DFT results

[BEEF-vdW] IrGaAl2 (space group Cmcm): calculated E_gap = 0.00 eV
[HSE06] AlB₃N₄ (space group #215), at a pressure of 16 GPa: calculated E_gap = 5.07 eV